Calculations on ordered Ba<sub>0.75</sub>Sr<sub>0.25</sub>O (space group Pm-3m) with Meep, on r2SCAN with the gap of HSE06 yield a wire grid polarizer contrast ratio at 193 nm of 12.9 dB and a TM transmittance of the wire-grid polarizer at 193 nm of 48 %.
Calculations on AuScO<sub>2</sub> (space group R-3m) with Boltzmann equation in r2SCAN yield a fraction of the phonon thermal conductivity carried by interband tunneling at 300 K (r2SCAN BTE) of 0.90 %, an anisotropy factor κ<sub>lat</sub>(max)/κ<sub>lat</sub>(min) at T = 300 K from the BTE with the r2SCAN meta-GGA of 1.37, a lattice contribution to the thermal conductivity along the least conducting axis at 300 K, calculated by solving the BTE with the r²SCAN functional of 14.95 W/(m K), a mean relative phonon linewidth at 300 K (BTE, r2SCAN) of 1.57 % and a κ<sub>l</sub>,avg at T = 300 K (r²SCAN) of 16.8 W/(m K).
With r2SCAN+rVV10, we obtain for Al4SbAs3 (space group P-43m) a modulus of elasticity in shear of 41 GPa and an elastic modulus (E) of 102 GPa.
Calculations on BaPr3Ni2O8 (space group Amm2) with r2SCAN+U (remark: without LO-TO splitting) yield a top zone-centre optical mode of 667 cm⁻¹.
Calculations on Hf<sub>2</sub>MoTl (space group P4/mmm) with Ziman's formula (on r2SCAN's electron-phonon coupling, with PBEsol's spin-orbit correction) yield a r2SCAN phonon-limited temperature coefficient of resistivity α at 300 K with any correction for spin-orbit coupling of 0.351 % per K.
Calculations on the Ba<sub>2</sub>BiNbO<sub>6</sub>(0001) surface (space group R-3) with r2SCAN+rVV10 yield a surface energy γ of 0.83 J m-2.
Calculations on Na<sub>2</sub>C<sub>2</sub>O<sub>4</sub> (sodium oxalate) (space group P2<sub>1</sub>/c) with hybrid DFT (HSE06) yield a theoretical minimum direct energy gap of 5.12 eV.
With DFT (r2SCAN), we obtain for the Ca<sub>2</sub>Si<sub>2</sub>AsP<sub>3</sub>(210) surface (space group C2) a surface energy γ of 0.74 J m-2.
Calculations on smirnite (Bi<sub>2</sub>O<sub>2</sub>(TeO<sub>3</sub>)) with HSE06, with r2SCAN's spin-orbit correction yield a theoretical band gap energy E<sub>g</sub> of the photodiode material of 3.24 eV.
Calculations on Sr<sub>4</sub>Zn<sub>3</sub>Ge (space group Amm2) with DFT (r2SCAN) yield a mass per unit volume of 4.19 g/cm^3, a signed distance to the hull of all other phases (positive above) of 43 meV/atom, a cohesion energy of 2.27 eV atom⁻¹ and a DOS at E<sub>F</sub> of 0.62 per eV per atom.
With r2SCAN+U, we obtain for Li<sub>2</sub>CuW<sub>2</sub>O<sub>8</sub> (space group P-1) (remark: without scattering by spins) a BTE-calculated LTC along the a axis at 300 K using r2SCAN+U of 5.18 W/(m K), a b-axis κ<sub>L</sub> at 300 K from the phonon BTE with r2SCAN+U of 5.22 W/(m K), a κ<sub>ph</sub> ∥ c (300 K, BTE, r2SCAN with Hubbard U) of 4.35 W/(m K), a maximum directional κ<sub>L</sub> at 300 K from the r2SCAN+U phonon Boltzmann transport equation of 6.23 W/(m K) and a κ<sub>l</sub>,avg (300 K, isotopically pure, BTE, r²SCAN+U) of 4.72 W/(m K).
Calculations on Sc3GeSe2 (space group Immm) with DFT (r2SCAN) yield a λ<sub>ep</sub>⟨(ħω)²⟩ in r²SCAN, including any correction for spin–orbit coupling of 126 meV², a logarithmic average phonon frequency ω<sub>log</sub> in r2SCAN, including any spin-orbit correction of 21.8 meV and a thermodynamic critical field H<sub>c</sub> at 0 K of 0 mT.
Calculations on Tb5SnTe5 (space group C2/m) with r2SCAN+rVV10 yield a mass per unit volume of 7.37 g/cm^3, a signed distance to the hull of all other phases (positive above) of -17 meV/atom and a DOS at E<sub>F</sub> of 0.21 per eV per atom.
With hybrid DFT (HSE06), we obtain for Y4CuS3 (space group Pm-3m) a magnetic moment per atom of 0.17 μB/atom.
With DFT (r2SCAN), we obtain for Bi<sub>6</sub>CoO<sub>12</sub> (space group P-1) an incompressibility of 70 GPa.
With r2SCAN+rVV10, we obtain for EuDyCuS<sub>3</sub> (space group Pnma) a mass per unit volume of 6.30 g/cm^3 and a signed distance to the hull of all other phases (positive above) of -17 meV/atom.